First-principles data

formula	symmetry	case	theory	remark	⁶⁹Ga isotropic hyperfine coupling [MHz]	⁶⁹Ga anisotropic hyperfine parameter b (A∥ = a + 2b) [MHz]
wurtzite GaN	P63mc	Ca on Ga's site next to interstitial H, charge +1, spin 1/2, about C1 symmetry, nucleus: Ga with 4 N at 1.92 to 1.96 Å, 1.96 Å from the atom with the most spin	r2SCAN on HSE06 geometries	the isotropic part lacks core polarization; in a test radical the isotropic part was over 25% off the all-electron value	-93.4	2.65
zinc-blende GaAs	F-43m	Ga on As's site next to interstitial H, charge 0, spin 1/2, about Cs symmetry, nucleus: Ga with 3 As at 2.43 to 2.45 Å, 1 Ga at 2.57 Å and 1 H at 2.74 Å, 2.57 Å from the atom with the most spin	r2SCAN on HSE06 geometries	the isotropic part lacks core polarization; in a test radical the isotropic part was over 25% off the all-electron value	263	65.1
beta-gallium oxide	-	substitutional C on the O site adjacent to substitutional Fe on the Ga site, charge +1, spin 2, on the Ga site with 6 O at a mean 2.00 Å and the O site with 3 Ga at a mean 1.87 Å, about Cs symmetry, nucleus: Ga with 4 O at 1.83 to 1.86 Å, 3.35 Å from the atom with the most spin, mean of 2 alike	PBEsol on HSE06 geometries	may be spin-contaminated; the isotropic part lacks core polarization	13.7	1.14